{"compound": "Hf₀.₅Zr₀.₅O₂:Sc (Pca2₁, 6.25% cation-site substitution, 1.56% of O sites vacant for charge balance)", "system": "(001) film, +1% biaxial strain, Hf₁₅Zr₁₅Sc₂O₆₃ SQS cell, homogeneous polarization switching via Pbcm with O crossing the cation planes", "method": "r2SCAN+rVV10", "average anion displacement relative to the cations [Å]": 0.713, "effective charge of an anion over its travel [e]": -2.05}
{"compound": "P in place of one Si atom 4.5 Å below the Si-terminated IrSi(011) surface", "system": "axes b < a < c", "method": "BEEF-vdW on rescaled rev-vdW-DF2 geometries", "remark": "the same calculation in rev-vdW-DF2 missed its lab check on pure metals", "E_form(P_Si) with respect to PH₃(g) − 3/2 H₂(g) and solid Si [eV]": 0.20}
{"compound": "titanium disilicide", "space_group": "Fddd", "system": "Nb on the Ti site (NbTi), lattice parameters ordered a < b < c", "method": "RPBE", "remark": "not checked against measurements", "E_f − E_f,min for Nb sites, Ti-rich limit bounded by zero native defect formation energy [eV]": 0.00, "E_f − E_f,min for Nb sites, Si-rich limit bounded by zero native defect formation energy [eV]": 0.00, "formation energy relative to the most stable Nb site, at the midpoint of the chemical potential range [eV]": 0.00}
{"compound": "one O atom on free-standing graphene with a single C vacancy", "method": "r2SCAN+rVV10", "remark": "r2SCAN+rVV10 missed the one such barrier measured; the top is no saddle, but the path's highest minimum", "E(TS) − E(sheet) − E(free atom) for passage through the sheet [eV]": -7.58, "energy relative to ½ O2 (at the transition state for passing through) [eV]": -4.77, "energy relative to an adatom on the pristine sheet (at the transition state for passing through) [eV]": -5.78}
{"compound": "m-HfO₂(001)/a-SiO₂ heterostructure", "system": "O atom (bonded to 1 Si at 1.64 Å and 2 Hf at 2.15 to 2.23 Å; 2.2 Å from the defect's centre; 0.1 Å into the amorphous SiO2 from the interface) at an O vacancy with added 2 H (charge 0; 0.3 Å into the amorphous SiO2 from the interface) in a stack", "method": "HSE06 ΔSCF", "remark": "atoms' shifts narrowly missed their lab check; one small model of the interface; atoms move off their sites", "ΔE_B(O 1s) relative to the same atom in the defect-free system [eV]": -0.06}
{"compound": "a-Si₃N₄ (4.3 NH₂/nm², 4.3 NH/nm²) after the reaction N-H* + MoCl₅ → N-MoCl₄* + HCl", "system": "H2 adsorbed, in-plane cell area 1.16 nm², pressure of the gas 10 Pa", "method": "transition-state theory on optB88-vdW//r2SCAN+rVV10", "remark": "not checked against measurements; one patch of a glass that a learned potential made; the precursor's own reaction is doubtful; the slab has a lower form", "log10 of the equilibrium fractional coverage by the intact molecule at 250 °C, ignoring reactions": -7.2}
{"compound": "electron-impact ion-pair formation from gas-phase MoHCl₃ giving MoCl₃⁺ and H⁻", "method": "r2SCAN-D4//ωB97X-D3(BJ)", "remark": "not checked against measurements", "thermochemical onset at 0 K [eV]": 10.60}
{"compound": "cubic boron nitride", "system": "Ni on the B site (NiB), neutral charge state, spin moment 3 μ_B, defect density 1×10²⁰ cm⁻³", "method": "PBEsol (partly with r2SCAN force constants) + T-matrix and Boltzmann transport", "remark": "the same calculation in r2SCAN missed its lab check; leaves out scattering by the defect's spin or reorientation; from a small supercell, whose images affect the defect strongly", "κ_L reduction at 300 K [%]": 57, "defect contribution to the thermal resistivity at 300 K [m K/kW]": 1.5}